According to r²SCAN, a Zn atom (neighbours O at 1.94, 2.08 and 2.10 Å; H at 1.60 Å; nearest metal In at 2.88 Å; 1.6 Å from the defect) at interstitial H (charge -1; as H on metal; nearest metals Zn at 1.6 Å, In at 2.0 Å, Zn at 2.5 Å, Zn at 2.5 Å and Ga at 3.0 Å) in glassy InGaZnO4 (remark: such values missed their lab check; a learned potential made the glass; usually not the lowest form at this charge; the sign means little, as η is near 1) has a nuclear quadrupole coupling constant C_Q of ⁶⁷Zn of -35.2 MHz and a quadrupole asymmetry parameter η of 0.98.
According to LAK on r²SCAN geometries, a Zn atom (bonded to 4 O; 2.87 Å from the defect) at an O vacancy holding one H (charge -1; as H on metal; the missing O was bonded to 1 In and 3 Zn; nearest metals Zn at 1.5 Å, Zn at 1.7 Å, Zn at 1.8 Å, Zn at 2.6 Å and Zn at 2.9 Å) in amorphous In-Zn oxide (In:Zn = 1:3) (remark: such values missed their lab check; a learned potential made the glass; metals trap two of the electrons, and in HSE06 such forms are almost never as stable as charge +1) has a nuclear quadrupole coupling constant C_Q of ⁶⁷Zn of -21.0 MHz.
According to HSE06 on r²SCAN geometries, a Zn atom (bonded to 3 O; to 4 O without the defect; 2.48 Å from the defect) at an O vacancy (charge +2; the missing O was bonded to 4 Zn; nearest metals Zn at 2.4 Å, Zn at 2.5 Å, Zn at 2.5 Å, Zn at 2.7 Å and Zn at 3.6 Å) in amorphous Ga-Zn oxide (Ga:Zn = 1:5) (remark: such values missed their lab check; a learned potential made the glass) has a nuclear quadrupole coupling constant C_Q of ⁶⁷Zn of 57.0 MHz.
At the r²SCAN level, a Zn atom (bonded to 4 O at 1.87 to 2.04 Å) in amorphous In-Ga-Zn-O (In:Ga:Zn = 1:3:2) (no defects, quench #5) (remark: such values missed their lab check; a learned potential made the glass) shows a nuclear quadrupole coupling constant C_Q of ⁶⁷Zn of 26.3 MHz and a quadrupole asymmetry parameter η of 0.43.
According to LAK on r²SCAN geometries, a Zn atom (bonded to 4 O; 3.98 Å from the defect) at interstitial H (charge -1; as H on metal; nearest metals Zn at 1.6 Å, Zn at 1.7 Å, Zn at 2.9 Å, Ga at 3.2 Å and In at 3.5 Å) in amorphous In-Ga-Zn-O (In:Ga:Zn = 1:1:4) (remark: such values missed their lab check; a learned potential made the glass; usually not the lowest form at this charge; includes a lasting rearrangement of the glass) has a nuclear quadrupole coupling constant C_Q of ⁶⁷Zn of 24.4 MHz.
At the LAK on r²SCAN geometries level, a Zn atom (bonded to 3 O and 1 H; to 4 O without the defect; 1.56 Å from the defect) at an O vacancy holding one H (charge -1; as H on metal; the missing O was bonded to 2 Ga and 1 Zn; nearest metals Zn at 1.6 Å, Ga at 1.8 Å, Zn at 3.0 Å, Ga at 3.2 Å and Zn at 3.3 Å) in amorphous oxide of Ga and Zn in the atomic ratio 1:2 (remark: such values missed their lab check; a learned potential made the glass; metals trap two of the electrons, and in HSE06 such forms are almost never as stable as charge +1) shows a nuclear quadrupole coupling constant C_Q of ⁶⁷Zn of -18.5 MHz.
At the LAK on r²SCAN geometries level, a Zn atom (bonded to 4 O; 3.81 Å from the defect) at an O vacancy holding one H (charge -1; as H on metal; the missing O was bonded to 2 Ga and 1 Zn; nearest metals Zn at 1.7 Å, Ga at 1.8 Å, Ga at 2.6 Å, Zn at 2.9 Å and In at 3.2 Å) in amorphous In-Ga-Zn-O (In:Ga:Zn = 2:1:2) (remark: such values missed their lab check; a learned potential made the glass; it may ionize in a larger cell; metals trap two of the electrons, and in HSE06 such forms are almost never as stable as charge +1; includes a lasting rearrangement of the glass) shows a nuclear quadrupole coupling constant C_Q of ⁶⁷Zn of -31.2 MHz.
According to HSE06 on r²SCAN geometries, a Zn atom (bonded to 4 O; 3.58 Å from the defect) at an O vacancy (charge 0; the missing O was bonded to 2 In, 1 Ga and 1 Zn; nearest metals Ga at 1.8 Å, In at 2.1 Å, In at 2.1 Å, Zn at 2.5 Å and Ga at 3.5 Å) in amorphous In-Ga-Zn oxide (In:Ga:Zn = 5:1:3) (remark: such values missed their lab check; a learned potential made the glass) has a nuclear quadrupole coupling constant C_Q of ⁶⁷Zn of -26.1 MHz.
According to r²SCAN, a Zn atom (bonded to 4 O; 3.54 Å from the defect) at an O vacancy (charge 0; the missing O was bonded to 2 In and 1 Zn; nearest metals In at 1.7 Å, Zn at 1.7 Å, In at 1.8 Å, Zn at 3.4 Å and Zn at 3.5 Å) in amorphous oxide of In and Zn in the atomic ratio 1:1 (remark: such values missed their lab check; a learned potential made the glass) has a nuclear quadrupole coupling constant C_Q of ⁶⁷Zn of 22.3 MHz and a quadrupole asymmetry parameter η of 0.63.
At the r²SCAN level, a Zn atom (bonded to 4 O; 3.13 Å from the defect) at interstitial H (charge -1; as H on metal; nearest metals Ga at 1.6 Å, Ga at 2.2 Å, Ga at 3.0 Å, Zn at 3.1 Å and Zn at 3.3 Å) in amorphous oxide of Ga and Zn in the atomic ratio 1:1 (remark: such values missed their lab check; a learned potential made the glass; usually not the lowest form at this charge) shows a nuclear quadrupole coupling constant C_Q of ⁶⁷Zn of -12.3 MHz and a quadrupole asymmetry parameter η of 0.51.
At the LAK on r²SCAN geometries level, a Zn atom (bonded to 4 O; 3.85 Å from the defect) at an O vacancy holding two H (charge 0; as two H on metals; the missing O was bonded to 2 In and 2 Zn; nearest metals Zn at 2.1 Å, Zn at 2.2 Å, In at 2.2 Å, In at 2.5 Å and Zn at 3.5 Å) in amorphous In-Ga-Zn oxide (In:Ga:Zn = 1:1:2) (remark: such values missed their lab check; a learned potential made the glass) shows a nuclear quadrupole coupling constant C_Q of ⁶⁷Zn of 19.2 MHz.
According to LAK on r²SCAN geometries, a Zn atom (bonded to 5 O; 3.51 Å from the defect) at an O vacancy holding one H (charge -1; as H on metal; the missing O was bonded to 3 In and 1 Zn; nearest metals Zn at 1.9 Å, In at 2.2 Å, In at 2.2 Å, In at 2.8 Å and Zn at 3.5 Å) in amorphous In-Ga-Zn oxide (In:Ga:Zn = 2:1:1) (remark: such values missed their lab check; a learned potential made the glass; it may ionize in a larger cell; metals trap two of the electrons, and in HSE06 such forms are almost never as stable as charge +1) has a nuclear quadrupole coupling constant C_Q of ⁶⁷Zn of -12.5 MHz.
At the r²SCAN level, a Zn atom (bonded to 3 O at 1.80 to 1.97 Å) in amorphous In-Ga-Zn oxide (In:Ga:Zn = 4:2:3) (defect-free, quenched sample 1) (remark: such values missed their lab check; a learned potential made the glass) shows a nuclear quadrupole coupling constant C_Q of ⁶⁷Zn of 51.3 MHz and a quadrupole asymmetry parameter η of 0.76.
At the r²SCAN level, a Zn atom (bonded to 4 O; 3.69 Å from the defect) at an O vacancy (charge +2; the missing O was bonded to 1 In, 2 Ga and 1 Zn; nearest metals Zn at 2.3 Å, In at 2.6 Å, Ga at 2.8 Å, Ga at 2.9 Å and Ga at 3.1 Å) in amorphous In-Ga-Zn-O (In:Ga:Zn = 1:3:6) (remark: such values missed their lab check; a learned potential made the glass) shows a nuclear quadrupole coupling constant C_Q of ⁶⁷Zn of 12.0 MHz and a quadrupole asymmetry parameter η of 0.45.
At the HSE06 on r²SCAN geometries level, a Zn atom (with a share of the trapped electrons; neighbours O at 1.86, 1.87 and 1.95 Å; nearest metal Zn at 3.09 Å; 2.55 Å from the defect) at an O vacancy (charge 0; the missing O was bonded to 1 In and 3 Zn; nearest metals In at 1.3 Å, Zn at 1.7 Å, Zn at 2.4 Å, Zn at 2.6 Å and Zn at 3.5 Å) in amorphous oxide of In and Zn in the atomic ratio 1:2 (remark: such values missed their lab check; a learned potential made the glass) shows a nuclear quadrupole coupling constant C_Q of ⁶⁷Zn of 55.4 MHz and a quadrupole asymmetry parameter η of 0.29.
At the LAK on r²SCAN geometries level, a Zn atom (bonded to 4 O; 2.63 Å from the defect) at interstitial H (charge +1; as a hydroxyl; nearest metals Zn at 2.5 Å, Zn at 2.6 Å, In at 2.7 Å, In at 3.0 Å and Zn at 3.3 Å) in amorphous In-Ga-Zn-O (In:Ga:Zn = 5:1:6) (remark: such values missed their lab check; a learned potential made the glass) shows a nuclear quadrupole coupling constant C_Q of ⁶⁷Zn of -20.1 MHz.
At the HSE06 on r²SCAN geometries level, a Zn atom (bonded to 4 O; to 5 O without the defect; 2.27 Å from the defect) at an O vacancy holding two H (charge +2; as one H on metal and a hydroxyl; the missing O was bonded to 1 In and 3 Zn; nearest metals In at 2.0 Å, Zn at 2.1 Å, Zn at 2.3 Å, Zn at 2.8 Å and Zn at 3.1 Å) in amorphous In-Ga-Zn-O (In:Ga:Zn = 3:1:1) (remark: such values missed their lab check; a learned potential made the glass) shows a nuclear quadrupole coupling constant C_Q of ⁶⁷Zn of 28.2 MHz.
At the HSE06 on r²SCAN geometries level, a Zn atom (bonded to 5 O; 2.77 Å from the defect) at an O vacancy holding one H (charge -1; as H on metal; the missing O was bonded to 3 In and 1 Ga; nearest metals Ga at 1.6 Å, In at 1.7 Å, In at 2.3 Å, In at 2.5 Å and Ga at 3.7 Å) in amorphous In-Ga-Zn-O (In:Ga:Zn = 3:2:1) (remark: such values missed their lab check; a learned potential made the glass; it may ionize in a larger cell; metals trap two of the electrons, and in HSE06 such forms are almost never as stable as charge +1) shows a nuclear quadrupole coupling constant C_Q of ⁶⁷Zn of 19.6 MHz.
According to LAK on r²SCAN geometries, a Zn atom (bonded to 4 O at 1.91 to 1.99 Å) in amorphous oxide of In and Zn in the atomic ratio 1:5 (no defects, quench #1) (remark: such values missed their lab check; a learned potential made the glass) has a nuclear quadrupole coupling constant C_Q of ⁶⁷Zn of 14.4 MHz.